Relaxed structures from a DFT study of interstitial O near the interface of Al2O3 on Al0.25Ga0.75N(0001)

They can include metastable forms and reference structures, such as a clean host or a free molecule. Learned potentials proposed many of the starting structures, and made any amorphous part.

A periodic cell (Al71Ga56H4N75O80, charge -1, net moment 1 μB), relaxed in r2SCAN:
286
Lattice="11.4785 0 0 -0.4415 11.47 0 -0.3357 -0.4538 23.5157" pbc="T T T"
N 3.483 0.883 0.016
N 5.57 3.173 0.044
N 2.525 3.996 0.121
N 10.943 4.79 0.103
N 7.837 5.49 0.07
N 0.797 10.086 0.057
N 0.35 1.679 0.194
N 8.716 2.395 0.155
N 4.705 6.285 0.195
N 6.916 8.588 0.189
N 3.942 9.326 0.24
N 6.53 0.161 0.316
N 1.73 7.078 0.272
N 10.035 7.838 0.33
N 9.106 10.917 0.336
Al 5.166 1.455 0.723
Ga 2.176 2.176 0.718
Ga 10.47 3.005 0.742
Ga 7.341 3.716 0.685
Ga 2.561 10.618 0.749
Ga 4.317 4.463 0.762
Ga 1.213 5.251 0.793
Ga 9.567 5.994 0.803
Ga 6.531 6.758 0.775
Al 3.483 7.572 0.832
Ga 0.35 8.351 0.844
Ga 10.952 11.334 0.799
Al 8.276 0.716 0.88
Ga 8.661 9.086 0.9
Al 5.656 9.833 0.851
N 5.164 1.393 2.671
N 2.147 2.169 2.697
N 10.51 2.97 2.7
N 7.391 3.726 2.688
N 4.309 4.491 2.725
N 6.516 6.798 2.734
N 3.392 7.56 2.724
N 5.653 9.893 2.741
N 2.546 10.669 2.716
N 10.943 11.372 2.746
N 8.233 0.683 2.759
N 1.233 5.305 2.751
N 9.606 6.012 2.76
N 0.389 8.307 2.788
N 8.718 9.09 2.817
Al 6.495 0.184 3.337
Al 3.436 0.932 3.332
Ga 0.36 1.7 3.349
Ga 8.729 2.476 3.349
Ga 5.631 3.194 3.318
Ga 2.542 3.977 3.337
Ga 4.745 6.284 3.348
Ga 3.862 9.364 3.341
Ga 10.945 4.747 3.374
Ga 7.826 5.502 3.354
Al 1.678 7.046 3.368
Ga 10.064 7.805 3.377
Ga 6.944 8.58 3.4
Ga 0.804 10.116 3.391
Ga 9.158 10.892 3.387
N 6.517 0.182 5.238
N 3.401 0.901 5.251
N 0.311 1.728 5.309
N 8.782 2.48 5.309
N 5.641 3.218 5.278
N 2.541 3.982 5.291
N 10.927 4.709 5.334
N 7.809 5.548 5.309
N 4.793 6.318 5.307
N 1.664 7.04 5.266
N 10.033 7.841 5.328
N 3.836 9.391 5.294
N 0.824 10.131 5.338
N 9.17 10.843 5.341
N 6.985 8.565 5.352
Ga 8.282 0.685 5.922
Ga 5.172 1.434 5.901
Ga 2.097 2.2 5.945
Al 10.503 2.964 5.945
Ga 7.413 3.737 5.915
Ga 4.316 4.511 5.892
Ga 1.221 5.26 5.948
Ga 9.605 6.028 5.918
Al 6.528 6.809 5.907
Ga 3.427 7.586 5.915
Ga 0.346 8.33 5.932
Al 8.733 9.089 5.925
Ga 5.629 9.872 5.913
Al 2.55 10.637 5.923
Ga 11.388 -0.076 5.957
N 4.27 4.505 7.834
N 6.537 6.814 7.793
N 8.756 9.104 7.818
N 2.571 10.617 7.823
N -0.054 -0.039 7.914
N 8.285 0.714 7.88
N 5.16 1.453 7.851
N 2.061 2.245 7.923
N 10.5 2.914 7.854
N 7.441 3.705 7.866
N 1.255 5.238 7.919
N 9.622 6.016 7.858
N 3.436 7.633 7.865
N 0.35 8.324 7.878
N 5.586 9.882 7.86
Ga 5.631 3.244 8.44
Ga 4.762 6.31 8.419
Ga 6.966 8.625 8.439
Ga 6.502 0.2 8.504
Ga 3.394 0.935 8.514
Al 0.334 1.703 8.541
Al 8.753 2.457 8.463
Al 2.57 3.99 8.494
Ga 10.917 4.729 8.514
Ga 7.845 5.529 8.469
Ga 1.682 7.063 8.511
Ga 10.061 7.798 8.504
Al 3.857 9.386 8.476
Ga 0.811 10.102 8.535
Ga 9.197 10.891 8.493
N 8.784 2.475 10.346
N 4.777 6.293 10.336
N 5.61 3.278 10.373
N 2.653 4.014 10.406
N 7.82 5.541 10.413
N 10.066 7.763 10.444
N 6.945 8.708 10.37
N 3.859 9.427 10.373
N 9.219 10.894 10.433
N 6.46 0.214 10.465
N 3.363 0.913 10.482
N 0.309 1.704 10.484
N 10.89 4.707 10.477
N 1.703 7.055 10.471
N 0.855 10.06 10.493
Ga 7.413 3.722 10.924
Ga 5.122 1.526 11.036
Al 4.396 4.574 10.99
Ga 1.238 5.245 10.954
Ga 6.517 6.872 10.965
Ga 3.499 7.607 10.993
Ga 8.758 9.115 10.996
Al 5.602 9.912 10.994
Ga 8.285 0.691 11.06
Ga 2.082 2.264 11.08
Al 10.465 2.947 11.054
Al 2.554 10.618 11.113
Ga -0.053 -0.156 11.161
Ga 9.554 6.01 11.18
Ga 0.344 8.265 11.153
H 8.314 0.677 12.592
O 4.793 4.761 12.739
O 6.637 7.355 12.723
O 5.352 9.896 12.734
O 4.736 2.037 12.85
O 7.353 3.355 12.754
O 1.112 5.133 12.765
O 3.897 7.465 12.79
O 9.097 8.98 12.811
O 10.404 2.999 12.871
O 2.613 10.819 12.905
O 1.871 2.513 12.987
O 9.007 6.081 12.995
O 0.229 7.939 13.03
O -0.229 10.806 12.961
Al 5.711 3.382 13.633
Al 8.201 7.657 13.561
Al 0.487 3.687 13.699
Al 5.348 8.277 13.711
Al 8.774 2.838 13.755
Al 4.034 6.005 13.812
Al 4.18 10.714 13.828
Al 10.642 9.27 13.899
Al 3.313 2.223 13.986
Al 0.817 6.504 14.005
Al 1.6 -0.227 14.184
O 8.691 1.26 14.615
O -0.385 5.247 14.604
O 2.501 5.997 14.664
O 5.539 0.387 14.818
O 4.183 3.555 14.846
Al 9.313 5.672 14.797
O 6.97 8.57 14.758
O 5.151 6.776 14.909
O 4.236 9.293 14.872
O 0.408 0.832 15.044
O 3.079 0.758 14.998
O 9.488 7.546 14.969
O 6.698 2.887 15.088
O 9.025 3.915 15.087
O 0.769 9.77 15.091
O 9.492 10.176 15.095
Al 10.161 0.431 15.264
Al 7.047 1.067 15.434
O 0.858 3.318 15.421
O 7.518 5.806 15.572
O 0.635 7.351 15.634
Al 8.026 9.527 15.842
Al 6.537 7.23 16.02
Al 7.487 4.104 16.211
Al -0.177 4.624 16.32
Al 4.507 0.764 16.353
Al 2.314 6.364 16.383
O 7.288 11 16.411
Al 0.545 1.89 16.555
Al 4.338 3.886 16.592
Al 0.949 8.893 16.613
Al 4.056 9.028 16.575
O 10.295 1.225 16.809
O 9.791 5.679 16.817
Al 9.652 7.465 16.872
O 2.63 8.048 16.872
O 6.159 1.328 17.036
O 7.992 8.162 16.992
O 3.822 2.279 17.133
O 0.837 5.807 17.12
O 5.356 7.96 17.235
O 5.928 4.392 17.25
O 3.291 5.144 17.306
O 10.747 8.803 17.299
O 3.971 10.67 17.303
O -0.249 3.342 17.569
O 8.496 3.693 17.687
Al 7.165 0.274 17.932
O 1.52 1.31 17.989
Al 9.603 2.356 17.971
O 1.535 9.754 18.31
Al 9.089 5.247 18.567
O 8.471 1.095 18.678
Al 3.251 2.223 18.802
O 9.725 7.066 18.869
Al 5.067 7.578 18.941
Al 1.529 -0.135 19.049
Al 10.29 9.23 18.956
Al 5.882 4.536 19.063
O 5.91 10.696 19.096
O 2.094 3.585 19.205
Al 2.911 5.227 19.212
O 8.685 10.014 19.234
Al 4.095 10.571 19.217
O -0.633 10.931 19.195
Al 0.272 3.334 19.345
O 4.648 5.917 19.332
O 3.763 8.743 19.308
O 1.681 6.568 19.395
O 3.398 0.513 19.464
O 10.54 2.046 19.515
O 4.783 3.175 19.54
O 10.645 4.811 19.533
Al 1.942 8.376 19.48
Al 9.839 0.378 19.583
O 7.524 5.113 19.582
Al -0.183 6.566 19.707
Al 7.109 9.586 19.725
O 6.496 7.994 19.816
O 0.097 8.426 19.957
O 1.584 -0.362 21.008
O 6.698 1.97 21.232
O 0.542 3.494 21.231
O 3.031 5.025 21.172
O 3.991 10.541 21.206
O 9.28 0.514 21.309
O 2.04 8.584 21.329
O 3.394 2.191 21.432
Al 5.212 2.838 21.407
O 5.786 4.661 21.427
Al 3.17 0.366 21.538
O 8.917 3.752 21.478
Al 7.581 5.036 21.508
O 10.815 6.28 21.471
O 7.221 9.665 21.501
O 8.012 6.831 21.614
O 4.819 7.549 21.609
O 10.01 9.188 21.64
Al 0.468 9.505 21.608
Al 10.583 4.451 21.686
Al 8.32 2.024 21.77
Al 2.233 3.545 21.75
Al 4.457 5.802 21.831
Al 6.615 7.98 21.754
Al 3.663 8.917 21.877
Al 9.622 7.451 22.015
Al 8.734 10.38 22.031
H 0.011 1.205 22.687
H 6.219 -0.309 22.805
H 1.359 6.648 22.766

A periodic cell (Al71Ga56H4N75O80, charge -2), relaxed in r2SCAN:
286
Lattice="11.4785 0 0 -0.4415 11.47 0 -0.3357 -0.4538 23.5157" pbc="T T T"
N 3.487 0.878 0.025
N 5.571 3.171 0.057
N 2.524 3.989 0.129
N 10.945 4.79 0.095
N 7.839 5.488 0.077
N 0.796 10.088 0.061
N 0.35 1.678 0.195
N 8.717 2.394 0.161
N 4.709 6.284 0.193
N 6.918 8.588 0.19
N 3.944 9.327 0.244
N 6.53 0.162 0.317
N 1.733 7.078 0.269
N 10.04 7.836 0.317
N 9.103 10.915 0.327
Al 5.166 1.453 0.729
Ga 2.179 2.17 0.721
Ga 10.472 3.008 0.737
Ga 7.343 3.714 0.688
Ga 4.316 4.464 0.76
Ga 1.212 5.25 0.787
Ga 9.573 5.994 0.795
Ga 6.532 6.758 0.774
Al 3.487 7.572 0.827
Ga 0.351 8.35 0.838
Al 5.659 9.833 0.85
Ga 2.561 10.616 0.75
Ga 10.948 11.334 0.793
Al 8.278 0.715 0.878
Ga 8.666 9.083 0.89
N 5.167 1.395 2.678
N 2.148 2.171 2.701
N 10.512 2.973 2.698
N 7.394 3.728 2.693
N 4.311 4.495 2.726
N 1.235 5.309 2.748
N 6.518 6.802 2.734
N 3.395 7.564 2.722
N 5.657 9.898 2.741
N 2.548 10.672 2.72
N 10.943 11.377 2.743
N 8.234 0.686 2.759
N 9.609 6.016 2.757
N 0.391 8.311 2.785
N 8.722 9.093 2.811
Al 6.498 0.188 3.341
Al 3.439 0.936 3.336
Ga 5.633 3.199 3.321
Ga 2.544 3.981 3.336
Ga 4.748 6.288 3.348
Ga 3.866 9.369 3.34
Ga 0.361 1.704 3.35
Ga 8.733 2.479 3.352
Ga 10.948 4.75 3.371
Ga 7.83 5.507 3.352
Al 1.68 7.05 3.364
Ga 10.067 7.809 3.374
Ga 6.947 8.584 3.398
Ga 0.804 10.121 3.389
Ga 9.16 10.896 3.386
N 6.522 0.191 5.243
N 3.406 0.912 5.254
N 0.314 1.737 5.31
N 8.786 2.486 5.313
N 5.644 3.227 5.281
N 2.545 3.989 5.289
N 10.929 4.715 5.33
N 7.812 5.555 5.307
N 4.797 6.326 5.305
N 1.668 7.048 5.261
N 10.035 7.849 5.325
N 3.841 9.402 5.292
N 0.828 10.142 5.336
N 9.172 10.852 5.339
N 6.989 8.574 5.35
Ga 8.287 0.692 5.934
Ga 5.177 1.443 5.909
Ga 7.417 3.745 5.919
Ga 4.318 4.52 5.896
Ga 1.224 5.267 5.944
Ga 9.61 6.035 5.917
Al 6.533 6.818 5.908
Ga 3.432 7.596 5.911
Ga 0.349 8.341 5.931
Al 8.736 9.1 5.925
Ga 5.633 9.88 5.921
Al 2.555 10.648 5.924
Ga 11.389 -0.066 5.96
Ga 2.099 2.209 5.952
Al 10.507 2.972 5.952
N 4.272 4.518 7.837
N 6.543 6.826 7.791
N 8.758 9.121 7.813
N 2.58 10.635 7.821
N -0.054 -0.023 7.912
N 8.29 0.725 7.893
N 5.167 1.468 7.857
N 2.063 2.259 7.929
N 10.505 2.927 7.859
N 7.446 3.716 7.868
N 1.257 5.247 7.906
N 9.627 6.024 7.851
N 3.444 7.649 7.854
N 0.355 8.34 7.871
N 5.591 9.896 7.867
Ga 4.766 6.326 8.422
Ga 6.975 8.636 8.449
Ga 6.504 0.214 8.521
Ga 3.4 0.954 8.525
Al 8.759 2.471 8.474
Ga 5.635 3.26 8.452
Al 2.57 4.007 8.503
Ga 10.925 4.744 8.523
Ga 7.851 5.542 8.472
Ga 1.69 7.071 8.496
Ga 10.059 7.81 8.496
Al 3.86 9.399 8.483
Ga 0.817 10.125 8.529
Ga 9.205 10.899 8.514
Al 0.336 1.714 8.558
N 4.781 6.314 10.333
N 8.792 2.495 10.355
N 5.615 3.303 10.383
N 2.65 4.042 10.411
N 7.828 5.556 10.41
N 1.713 7.065 10.435
N 10.063 7.777 10.419
N 6.954 8.717 10.373
N 3.859 9.441 10.378
N 6.461 0.229 10.485
N 3.371 0.945 10.487
N 0.311 1.716 10.499
N 10.901 4.725 10.482
N 0.869 10.095 10.474
N 9.231 10.905 10.454
Ga 7.421 3.744 10.937
Al 4.392 4.602 11
Ga 1.24 5.278 10.984
Ga 6.522 6.883 10.967
Ga 3.492 7.616 11.006
Ga 8.771 9.122 11.043
Al 5.609 9.913 10.995
Ga 8.296 0.706 11.066
Ga 5.123 1.556 11.065
Ga 2.08 2.293 11.091
Al 10.476 2.969 11.072
Ga 0.35 8.297 11.08
Al 2.563 10.649 11.123
Ga -0.039 -0.158 11.213
Ga 9.564 6.032 11.19
H 8.325 0.726 12.597
O 4.757 4.798 12.744
O 6.626 7.319 12.732
O 5.366 9.847 12.728
O 7.357 3.386 12.769
O 1.112 5.194 12.801
O 3.852 7.439 12.804
O 9.097 8.969 12.832
O 4.737 2.114 12.869
O 10.409 3.04 12.883
O 0.303 7.985 12.892
O 2.662 10.897 12.903
O 1.87 2.576 12.989
O 9.018 6.067 12.994
O -0.137 10.81 12.995
Al 5.722 3.45 13.644
Al 8.201 7.654 13.555
Al 5.332 8.226 13.72
Al 8.786 2.831 13.753
Al 0.478 3.758 13.75
Al 4.201 10.662 13.806
Al 3.935 5.989 13.871
Al 3.316 2.341 13.993
Al 0.751 6.61 14.027
Al -0.53 9.191 14.095
Al 1.625 -0.041 14.191
O 8.684 1.246 14.609
O -0.408 5.29 14.652
O 5.511 0.358 14.793
Al 9.257 5.649 14.838
O 2.395 6.1 14.764
O 6.921 8.559 14.769
O 4.162 3.693 14.859
O 5.109 6.751 14.916
O 4.205 9.257 14.857
O 3.053 0.922 15.018
O 0.343 0.997 14.954
O 9.276 7.473 15.03
O 6.645 2.865 15.103
O 8.985 3.892 15.097
O 9.591 10.127 15.127
O 0.948 10.077 15.239
Al 10.164 0.407 15.257
O 0.26 7.791 15.279
Al 7.031 1.033 15.405
O 0.926 3.41 15.464
O 7.434 5.744 15.616
Al 8.069 9.471 15.805
Al 6.509 7.218 16.027
Al 7.46 4.061 16.241
Al 4.482 0.759 16.328
Al -0.138 4.711 16.391
O 7.32 10.967 16.359
Al 0.535 1.938 16.533
Al 2.288 6.29 16.516
Al 0.888 8.916 16.549
Al 4.355 3.889 16.621
Al 3.97 8.993 16.55
O 10.311 1.185 16.819
O 9.741 5.66 16.844
O 2.509 8.026 16.823
Al 9.624 7.453 16.895
O 6.153 1.269 17.012
O 7.949 8.17 17.04
O 3.847 2.283 17.143
O 0.788 5.889 17.22
O 5.278 7.924 17.229
O 5.926 4.354 17.307
O 10.722 8.801 17.338
O 3.929 10.65 17.271
O 3.316 5.121 17.374
O -0.277 3.337 17.561
O 8.478 3.657 17.71
Al 7.179 0.216 17.885
O 1.513 1.329 17.984
Al 9.597 2.328 17.955
O 1.546 9.763 18.357
Al 9.078 5.223 18.576
O 8.461 1.057 18.658
Al 3.241 2.216 18.795
O 9.711 7.037 18.893
Al 5.052 7.562 18.943
Al 1.523 -0.128 19.044
Al 10.292 9.231 18.982
Al 5.877 4.519 19.104
O 5.898 10.656 19.053
O 2.088 3.568 19.233
Al 4.071 10.555 19.175
O -0.635 10.932 19.221
Al 0.264 3.308 19.334
Al 2.907 5.21 19.261
O 3.753 8.727 19.305
O 8.686 10.005 19.267
O 4.649 5.907 19.391
O 3.396 0.514 19.462
O 10.518 2.034 19.512
O 1.719 6.569 19.466
Al 1.93 8.379 19.493
Al 9.826 0.368 19.582
O 4.77 3.163 19.571
O 10.638 4.78 19.555
O 7.522 5.095 19.605
Al -0.162 6.54 19.659
Al 7.099 9.561 19.707
O 6.487 7.971 19.816
O 0.092 8.409 19.968
O 1.577 -0.347 21.026
O 0.535 3.458 21.24
O 3.032 4.998 21.201
O 3.994 10.539 21.2
O 9.27 0.512 21.313
O 6.692 1.958 21.251
O 2.037 8.601 21.345
Al 5.204 2.825 21.419
O 5.791 4.647 21.443
Al 3.173 0.357 21.534
O 3.395 2.174 21.459
O 8.913 3.743 21.491
Al 7.584 5.03 21.515
O 10.828 6.27 21.458
O 7.205 9.658 21.491
O 8.013 6.827 21.62
O 4.817 7.55 21.622
O 10.009 9.188 21.643
Al 0.466 9.512 21.608
Al 10.586 4.446 21.657
Al 8.317 2.02 21.774
Al 2.224 3.519 21.755
Al 4.461 5.798 21.82
Al 6.614 7.974 21.751
Al 3.664 8.922 21.876
Al 9.636 7.441 21.992
Al 8.721 10.372 22.018
H 0.017 1.206 22.688
H 6.216 -0.304 22.806
H 1.357 6.647 22.763

A periodic cell (Al71Ga56H4N75O80, charge -2), relaxed in r2SCAN:
286
Lattice="11.4785 0 0 -0.4415 11.47 0 -0.3357 -0.4538 23.5157" pbc="T T T"
N 3.486 0.888 0.026
N 5.582 3.176 0.07
N 2.526 3.999 0.09
N 10.931 4.808 0.129
N 7.846 5.507 0.091
N 0.797 10.095 0.066
N 0.35 1.69 0.2
N 8.722 2.406 0.161
N 4.713 6.302 0.197
N 6.924 8.606 0.198
N 6.532 0.17 0.326
N 1.731 7.086 0.275
N 10.03 7.854 0.345
N 3.943 9.338 0.258
N 9.109 10.934 0.342
Al 5.167 1.462 0.731
Ga 2.182 2.191 0.707
Ga 10.472 3.017 0.749
Ga 7.345 3.731 0.691
Ga 4.313 4.473 0.739
Ga 1.221 5.249 0.78
Ga 9.563 6.01 0.823
Ga 6.532 6.77 0.776
Al 3.486 7.577 0.831
Ga 0.351 8.355 0.846
Ga 2.561 10.627 0.755
Ga 10.955 11.346 0.803
Al 8.277 0.73 0.884
Ga 8.661 9.104 0.908
Al 5.659 9.842 0.859
N 5.162 1.392 2.679
N 2.145 2.171 2.694
N 10.509 2.972 2.707
N 7.393 3.729 2.696
N 4.306 4.493 2.716
N 1.233 5.304 2.746
N 6.515 6.801 2.739
N 3.389 7.559 2.725
N 5.653 9.895 2.749
N 2.542 10.669 2.723
N 10.943 11.375 2.749
N 8.231 0.688 2.764
N 9.606 6.017 2.779
N 0.388 8.306 2.793
N 8.718 9.095 2.826
Al 6.493 0.186 3.339
Al 3.432 0.934 3.331
Ga 0.361 1.702 3.35
Ga 5.628 3.198 3.309
Ga 2.541 3.978 3.332
Ga 4.743 6.282 3.342
Ga 3.859 9.362 3.338
Ga 8.729 2.481 3.355
Ga 10.948 4.749 3.377
Ga 7.823 5.505 3.36
Al 1.676 7.042 3.367
Ga 10.063 7.809 3.384
Ga 6.943 8.579 3.402
Ga 0.8 10.115 3.392
Ga 9.157 10.897 3.389
N 6.515 0.176 5.237
N 3.394 0.894 5.249
N 0.305 1.722 5.309
N 8.78 2.476 5.313
N 5.638 3.213 5.271
N 2.535 3.974 5.287
N 10.924 4.702 5.339
N 7.804 5.541 5.314
N 4.789 6.309 5.301
N 1.659 7.03 5.267
N 10.028 7.835 5.335
N 3.829 9.379 5.29
N 0.815 10.123 5.338
N 9.167 10.837 5.34
N 6.982 8.555 5.352
Ga 8.281 0.679 5.92
Ga 5.167 1.429 5.894
Ga 2.089 2.193 5.944
Ga 7.408 3.729 5.918
Ga 4.311 4.503 5.885
Ga 9.601 6.018 5.921
Al 6.521 6.799 5.91
Ga 3.424 7.571 5.914
Ga 0.342 8.321 5.935
Al 8.727 9.084 5.924
Ga 5.624 9.861 5.902
Al 2.543 10.626 5.914
Ga 11.382 -0.081 5.959
Al 10.5 2.958 5.952
Ga 1.218 5.25 5.954
N 5.153 1.44 7.839
N 4.26 4.485 7.82
N 6.526 6.794 7.794
N 8.744 9.096 7.814
N 5.576 9.861 7.839
N 2.56 10.592 7.808
N -0.064 -0.049 7.913
N 8.285 0.701 7.872
N 2.048 2.229 7.918
N 10.495 2.903 7.861
N 7.436 3.691 7.869
N 1.249 5.218 7.927
N 9.615 6 7.86
N 3.432 7.604 7.863
N 0.341 8.307 7.881
Ga 5.618 3.235 8.441
Ga 4.755 6.275 8.435
Ga 6.953 8.608 8.435
Ga 6.5 0.176 8.474
Ga 3.381 0.912 8.491
Al 8.748 2.44 8.47
Al 2.572 3.966 8.499
Ga 10.908 4.715 8.527
Ga 7.836 5.515 8.476
Ga 1.677 7.044 8.514
Ga 10.042 7.787 8.497
Al 3.85 9.362 8.461
Ga 0.798 10.092 8.528
Ga 9.19 10.879 8.503
Al 0.323 1.689 8.555
N 8.782 2.45 10.348
N 4.77 6.236 10.348
N 3.848 9.392 10.344
N 6.462 0.175 10.412
N 3.346 0.87 10.441
N 5.596 3.262 10.365
N 2.655 3.974 10.406
N 7.812 5.523 10.419
N 10.033 7.754 10.429
N 6.926 8.687 10.357
N 9.212 10.878 10.443
N 0.295 1.682 10.502
N 10.883 4.694 10.497
N 1.686 7.028 10.477
N 0.832 10.046 10.482
Ga 7.401 3.697 10.915
Ga 1.247 5.201 10.934
Ga 5.127 1.474 10.952
Ga 6.497 6.852 10.975
Ga 3.499 7.574 10.993
Ga 8.729 9.103 11.004
Al 5.582 9.893 10.983
Ga 8.263 0.668 11.067
Ga 2.084 2.22 11.075
Al 10.45 2.929 11.088
Al 4.388 4.536 11.085
Ga 0.313 8.261 11.107
Al 2.547 10.577 11.086
Ga -0.065 -0.183 11.2
Ga 9.535 6.008 11.186
H 8.228 0.611 12.594
O 4.776 1.873 12.738
O 7.348 3.334 12.723
O 3.975 7.418 12.737
O 6.657 7.383 12.707
O 5.322 9.911 12.712
O 1.211 5.048 12.767
O 9.062 9 12.822
O 10.41 3.006 12.898
O 4.702 4.648 12.859
O 2.579 10.734 12.86
O 1.904 2.428 12.996
O 9.02 6.121 13.014
O 0.112 7.919 12.956
O -0.248 10.757 13.012
Al 5.709 3.236 13.642
Al 8.181 7.674 13.567
Al 0.52 3.628 13.698
Al 5.329 8.295 13.677
Al 8.711 2.868 13.847
Al 0.791 6.498 13.773
Al 3.377 1.991 13.894
Al 10.577 9.198 13.945
Al 4.16 10.753 13.853
Al 3.89 6.063 13.973
Al 1.178 11.073 14.207
O 8.789 1.224 14.582
O -0.333 5.378 14.595
O 2.253 6.843 14.56
O 5.659 0.357 14.792
Al 9.371 5.716 14.802
O 7.036 8.608 14.755
O 3.182 0.509 14.916
O 5.186 6.906 14.872
O 4.243 9.317 14.859
O 4.47 2.851 14.951
O 6.949 2.871 15.008
O 9.636 7.604 14.988
O 0.54 0.75 15.134
O 9.117 3.982 15.111
O 0.757 9.569 15.116
O 9.527 10.193 15.151
Al 10.256 0.443 15.256
O 3.464 5.011 15.317
Al 7.139 1.044 15.421
O 0.813 3.336 15.419
O 7.569 5.871 15.558
Al 8.042 9.57 15.864
Al 6.532 7.271 15.994
Al 7.51 4.149 16.198
Al 4.568 0.902 16.277
Al 2.496 6.213 16.31
Al -0.077 4.755 16.351
Al 4.2 3.93 16.484
O 7.315 11.03 16.451
Al 0.577 1.938 16.589
Al 4.052 9.044 16.552
O 10.324 1.318 16.771
Al 1.062 8.987 16.759
O 9.806 5.719 16.869
O 0.861 6.096 16.86
Al 9.671 7.486 16.906
O 2.609 8.04 16.859
O 6.199 1.408 16.998
O 8.032 8.201 16.999
O 3.762 2.295 17.186
O 5.893 4.408 17.163
O 5.358 7.973 17.247
O 10.86 8.74 17.323
O 4.002 10.713 17.278
O -0.176 3.434 17.607
O 3.234 5.067 17.634
O 8.499 3.728 17.691
Al 7.146 0.337 17.935
O 1.488 1.344 18.041
Al 9.623 2.404 17.959
O 1.585 9.802 18.361
Al 9.08 5.269 18.581
O 8.49 1.123 18.657
Al 3.288 2.261 18.859
O 9.722 7.136 18.92
Al 5.847 4.555 18.967
Al 5.077 7.593 18.957
Al 10.284 9.209 18.973
Al 1.526 -0.088 19.092
O 5.905 10.756 19.106
O 8.688 10.03 19.239
Al 4.083 10.595 19.168
O -0.632 10.927 19.175
Al 2.896 5.243 19.345
O 3.766 8.755 19.316
Al 0.262 3.351 19.393
O 3.398 0.532 19.494
O 10.537 2.062 19.505
O 2.096 3.527 19.461
O 4.695 5.954 19.464
O 1.64 6.571 19.463
Al 1.957 8.37 19.519
Al 9.843 0.39 19.566
O 4.821 3.191 19.572
O 10.621 4.846 19.567
O 7.489 5.131 19.568
Al -0.19 6.593 19.745
Al 7.1 9.642 19.734
O 6.501 8.047 19.825
O 0.114 8.465 19.988
O 1.577 -0.334 21.029
O 3.022 5.07 21.237
O 4.003 10.555 21.22
O 9.297 0.534 21.304
O 6.705 1.949 21.253
O 0.476 3.494 21.294
Al 5.237 2.849 21.423
O 2.053 8.606 21.356
Al 3.192 0.378 21.54
O 3.436 2.194 21.467
O 8.897 3.773 21.485
O 5.796 4.651 21.511
Al 7.562 5.052 21.498
O 10.805 6.306 21.505
O 7.221 9.704 21.514
O 8.002 6.847 21.618
O 4.836 7.587 21.639
Al 0.473 9.522 21.619
Al 2.218 3.536 21.675
Al 10.554 4.48 21.718
O 10.004 9.203 21.652
Al 8.326 2.036 21.776
Al 4.488 5.828 21.818
Al 6.62 8.015 21.756
Al 3.676 8.944 21.895
Al 9.607 7.472 22.032
Al 8.74 10.405 22.036
H 0.006 1.222 22.693
H 6.218 -0.297 22.814
H 1.366 6.655 22.769
